First-principles data

Crystal & Space group & Theory & Result \\
\hline
Au$_5$InSi(101) surface & P4/mmm, No. 123 & r²SCAN & surface formation energy 0.7 J m-2 \\
CaCu$_4$Pt & Cmmm, No. 65 & r²SCAN & B$_0$ 122 GPa \\
OPbSm$_2$ & P4/nmm, No. 129 & r²SCAN & volume per atom 24 Å3/atom \\
MnTi4S8 & P-3m1 & r2SCAN+rVV10 & elongation of the equilibrium crystal habit 1; equilibrium morphology flatness 3.6; Wulff area ratio A$_{hkl}$/A$_{total}$ for the dominant form 63 %; area-averaged γ of the equilibrium crystal shape (ECS) 0.38 J m-2; nanoparticle formation energy (size 5 nm) -1.387 eV atom⁻¹; sphericity of the Wulff shape 0.70 \\